DFT results

crystal	space group	system	functional	result
NiSb₂Te₅	P-1	-	r2SCAN+rVV10	volume 30.0 Å³ per atom
BaCuFeF₆	P2₁/c	-	r2SCAN+U	D_calc 4.78 g/cm3; decomposition energy ΔEd (compound minus competing phases) 80 meV/atom
NdInSiO5	P21/c	no spin	DFT-r2SCAN	volume 12.7 Å³ per atom
In₂Se₂S	Cc	-	an optimally tuned hybrid with spin-orbit coupling	calculated bandgap 2.24 eV
Tc2FeAl	P4/mmm	-	DFT-r2SCAN	highest magnetic moment on any atom 2.69 μB; saturation magnetic polarisation Js 0.00 T; Fermi-level spin polarization magnitude 0.00 %; min(E_non-FM) − EFM -29 meV per magnetic atom
ZnGe₂(NH₃)₂(CH₃)₂SeS₃	P1	-	DFT-HSE06	calculated bandgap 3.59 eV
CsFeMoO5	Pnna	-	DFT-HSE06	calculated bandgap 4.09 eV
Mn₈InGa	I4/mmm	-	DFT-r2SCAN	magnetic moment per atom 0.02 Bohr magnetons per atom
NiHfS₃	Cmcm	-	r2SCAN+rVV10	calculated bandgap 0.25 eV
Ge₃SiTe₅	P2₁/c	-	DFT-r2SCAN	calculated bandgap 0.51 eV
CsKCoH₃	C2/m	-	DFT-r2SCAN	formation energy per atom -0.10 eV/atom
MnFeO₂(OH)	Pna2₁	-	r2SCAN+U+rVV10	D_calc 4.46 g/cm3